| Compound | Case | Method | Remark | Co-C distance in the transition state (breaking bond) [Å] | Magnitude of the transition state's imaginary frequency (rigid slab) [cm-1] | Net Bader charge on the adsorbate in the transition state [e] | Zero-point correction to the forward barrier [eV] |
|---|---|---|---|---|---|---|---|
| reaction CoCp(CO)2* → Co(CO)2* + (Cp)* on Si-terminated CoSi2(111) precovered with 16.1 Si per nm² | 1.49 nm² cell | rev-vdW-DF2 | DFT didn't follow the whole path | 1.99 | 81 | -1.04 | -0.06 |